First-principles data

clean m-HfO2(001), C atom (bonded to 3 H and C; one of 4 alike) of intact adsorbed Si(OEt)4, coverage 0.95 × 10¹⁴ cm⁻² / r²SCAN+rVV10 (remark: the surface is metastable, as it has a lower form; partly dissociated, with a bond stretched by over 18%; at best metastable, as a reacted form is lower) / r(C-H) 1.09 Å / carbon–carbon bond length 1.51 Å / vertical position with respect to the top non-H surface atom prior to adsorption 3.2 Å
hydroxyl-terminated beta-Ga2O3 (010) surface carrying 5.8 OH/nm² at terminal sites and 5.8 OH/nm² at bridging sites, C atom (in C2H6GaO; bonded to 3 H and C) of the adsorbed product of the step O-GaEt2* + H2O → O-GaEt(OH)* + C2H6 (earlier: GaEt3 binds at O-H and loses Et as C2H6), coverage 0.73 × 10¹⁴ cm⁻² / r²SCAN+rVV10 (remark: the product may have lower forms) / r(C-H) 1.09 Å / carbon–carbon bond length 1.53 Å / vertical position with respect to the top non-H surface atom prior to adsorption 1.6 Å
bare Pd(111) slab, C atom (bonded to H, 2 C and Ru; C-C 1.44 to 1.48 Å, C-Ru 2.14 Å; one of 2 alike) of intact adsorbed Ru(EtCp)2, coverage 0.95 × 10¹⁴ cm⁻² / r²SCAN+rVV10 (remark: partly dissociated, with a bond stretched by over 18%) / r(C-H) 1.09 Å / vertical position with respect to the top non-H surface atom prior to adsorption 3.1 Å
a-InGaZnO4 functionalized with OH at 6.9 groups/nm², C atom (in C3H7AlO; bonded to H, O and 2 C) of the adsorbed product of the step O-H* + O-AlMe(OiPr)* → (O)2Al(OiPr)* + CH4 (earlier: AlMe2(OiPr) monomer binds at O-H and loses Me as CH4), coverage 0.86 × 10¹⁴ cm⁻² / r²SCAN+rVV10 (remark: one small patch, and a learned potential made the glass; the surface is metastable, as it has a lower form; the product may have lower forms) / r(C-H) 1.10 Å / r(C-O) 1.45 Å / carbon–carbon bond length 1.51 Å / vertical position with respect to the top non-H surface atom prior to adsorption 1.7 Å